Calculated properties

crystal & symmetry & system & method & remark & result \\
\hline
rhombohedral WCa$_2$SrO$_6$(11-20) surface & No. 146 & against: GaN & band alignment (HSE06, as a correction to r²SCAN) & a learned potential puts a cut that couldn't be used 0.24 J/m² lower & HSE06 conduction band offset relative to GaN 0.69 eV; hole barrier height Φ$_h$ from GaN (HSE06) 1.10 eV; HSE06 barrier min(Φ$_e$, Φ$_h$) for injection from GaN at the most stable surface 0.69 eV \\
monoclinic WCaSr$_2$O$_6$(001) surface & No. 14 & against: GaN & band alignment (HSE06, as a correction to r²SCAN) & from the mean of two faces 1.3 eV apart; about 1.7 eV less on a face of like energy & HSE06 conduction band offset relative to GaN 1.74 eV \\
monoclinic TaLaO$_4$(010) surface & No. 15 & against: GaN & band alignment (HSE06, as a correction to r²SCAN) & - & HSE06 conduction band offset relative to GaN 0.98 eV; hole barrier height Φ$_h$ from GaN (HSE06) 1.51 eV; HSE06 barrier min(Φ$_e$, Φ$_h$) for injection from GaN at the most stable surface 0.98 eV \\
orthorhombic Al$_2$MgO$_4$(130) surface & No. 63 & against: GaN & band alignment (HSE06, as a correction to r²SCAN) & - & HSE06 conduction band offset relative to GaN 3.76 eV; hole barrier height Φ$_h$ from GaN (HSE06) 0.22 eV; HSE06 barrier min(Φ$_e$, Φ$_h$) for injection from GaN at the most stable surface 0.22 eV \\